Calculated properties

low-density amorphous structure of InGaZnO4 at 4.75 grams per cubic centimetre, O atom (neighbours Ga at 1.86 Å (which has 4 O), Ga at 1.88 Å (3 O), In at 2.15 Å (5 O); 2.36 Å from the defect) at an O vacancy (charge +1; the missing O was bonded to 2 In and 1 Ga; nearest metals Ga at 1.7 Å, In at 2.3 Å, In at 2.3 Å, Ga at 3.3 Å and Zn at 3.3 Å) | HSE06 on r2SCAN geometries (remark: a learned potential made the glass; this form is never the stable one in HSE06) | net s spin on the atom (in its PAW sphere): 0.015 electrons | net p spin on the atom (in its PAW sphere): 0.032 electrons
gas-phase reaction SbH2(OiPr) → SbH3 + Me2CO | PBE0-D3(BJ) (remark: not checked against measurements) | reaction enthalpy at 298 K: 48.9 kJ/mol | reaction entropy at 298 K and 1 bar: 158 J/(mol K)
hydroxyl-terminated monoclinic HfO2(-111) with 2.3 terminal and 2.3 bridged OH per nm², band of the O-H stretch of hydrogen-bonded OH bonded to two Hf (one mode per cell) at the reacting site after the step O-H* + HfCl4 → O-HfCl3* + HCl, computational cell 1.3 nm² in area | r2SCAN+rVV10 (remark: such values missed their lab check in r2SCAN+rVV10; the product may have lower forms; rough for a hydrogen-bonded group) | anharmonic wavenumber (Morse estimate): 2747 cm-1
tetragonal (P42/nmc) ZrO2, clamped to the polar phase's (101) plane at -1% biaxial strain, in its own lowest orientation | r2SCAN (remark: not checked against measurements) | shortest edge of the pseudocubic cell: 5.021 Å | middle edge of the pseudocubic cell: 5.108 Å | longest edge of the pseudocubic cell: 5.236 Å
the reaction TiBr2* + H* → TiBr* + HBr* on N/Ti-terminated TiN(100) | harmonic transition-state theory on optB88-vdW//rev-vdW-DF2 (remark: the same calculation in rev-vdW-DF2 missed its lab check on barriers; freeing the products takes more than this barrier; probably too high; only an estimate, as no saddle converged; a reactant or product has no intact minimum) | log10 of the forward rate constant in s⁻¹ (200 °C, per site at unit coverages): -14.2 | log10 of the forward rate constant in s⁻¹ (300 °C, per site at unit coverages): -9.2 | log10 of the forward rate constant in s⁻¹ (400 °C, per site at unit coverages): -5.7
isolated neutral Be–Rh diatomic system, collision treated classically, repulsive wall only, lowest state found, as a function of relative translational energy | scalar-relativistic r2SCAN (remark: not checked against measurements) | momentum-transfer cross section (at 100 eV): 2.13 Å² | momentum-transfer cross section (at 300 eV): 1.19 Å² | momentum-transfer cross section (at 1000 eV): 0.537 Å² | momentum-transfer cross section (at 3000 eV): 0.226 Å²
6-atom Au cluster on the bare GaAs(110) surface, most stable configuration found, no reaction with the surface | PBEsol (remark: the same calculation in r2SCAN+rVV10 missed its lab check; may include a change of the surface itself; a larger cell may hold a lower, longer shape; the flat form isn't level) | energy to detach one atom as an isolated adatom: 1.23 eV
amorphous SiO2 with 4.1 OH per nm², etch step (*O)2SiF2 + PF5(g) → (*O)SiF3 + *OPF4 (PF5 breaking the Si-O back bond; once the site has reacted with 1 HF), at the Si that starts bonded to F at 1.57, F at 1.58, O at 1.59 and O at 1.61 Å, whose 1.59 Å bond breaks, 1.45 nm² cell | transition-state theory on r2SCAN+rVV10 (remark: this method missed its lab check on barriers; one patch of a glass that a learned potential made; one site of one small amorphous model; the surface is metastable, as it has a lower form) | log10 of the rate of crossing the barrier in s⁻¹ (from the gas at 1 Torr, per free site, 25 °C): -12.9 | log10 of the rate of crossing the barrier in s⁻¹ (from the gas at 1 Torr, per free site, 250 °C): -7.5 | log10 of the rate of crossing the barrier in s⁻¹ (from the gas at 1 Torr, per free site, 600 °C): -4.4 | log10 of the rate constant of crossing the barrier in s⁻¹ (from the adsorbed state, 25 °C): -10.3 | log10 of the rate constant of crossing the barrier in s⁻¹ (from the adsorbed state, 250 °C): -1.3 | log10 of the rate constant of crossing the barrier in s⁻¹ (from the adsorbed state, 600 °C): 3.5
gaseous WO2(OiPr)2, name: diisopropoxodioxotungsten | binary-encounter-Bethe (BEB) theory on Hartree-Fock orbitals with an ωB97M-V threshold (remark: not checked against measurements; Hartree-Fock's electronic state may differ from DFT's) | electron-impact ionization rate coefficient (Maxwellian electrons, kT = 2 eV): 2.5e-16 m³/s | electron-impact ionization rate coefficient (Maxwellian electrons, kT = 3 eV): 2.6e-15 m³/s | electron-impact ionization rate coefficient (Maxwellian electrons, kT = 5 eV): 2.1e-14 m³/s | electron-impact ionization rate coefficient (Maxwellian electrons, kT = 10 eV): 1.3e-13 m³/s
clean (111) facet of Pt, MoO2Cl2 adsorbed on a full inhibitor layer of ethanol (bound by EtOH → C2H5O* + ½ H2; 4.2 per nm²), 10 Pa gas pressure, 1.67 nm² cell | transition-state theory on rev-vdW-DF2//r2SCAN+rVV10 (remark: not checked against measurements; the reference layer relaxed to a lower form; with estimated vibrations) | log10 of the equilibrium fractional coverage by the intact molecule, ignoring reactions (400 °C): -11.1
freestanding (01-12)-oriented α-Al2O3 (corundum structure, R-3c) film 14 cation layers thick, Miller indices referred to a 4.8 × 4.8 × 13.0 Å cell, clean surface | one-shot HSE06 on r2SCAN+rVV10 orbitals and geometries (remark: not checked against measurements) | surface energy (mean of both faces): 1.80 J/m2 | energy relative to the bulk α (corundum, R-3c) phase: 194.9 meV per cation
amorphous indium gallium zinc oxide with an atomic ratio of In:Ga:Zn = 1:3:2, O atom (bonded to 1 In and 2 Ga at 1.90 to 2.07 Å), non-defective cell, melt-quench realization 7 | LAK on r2SCAN geometries (remark: such values missed their lab check; a learned potential made the glass) | quadrupole coupling C_Q of ¹⁷O: 4.47 MHz